hexagonal Mg$_{2}$NiAl$_{3}$ in P6$_{3}$/mmc, No. 194 was studied in PBEsol+DMFT, where its calculated band gap equals 0.0 eV.
monoclinic Ca$_{6}$Se$_{4}$S in C2, No. 5 was studied in DFT (LDA), where its calculated band gap equals 0.2 eV.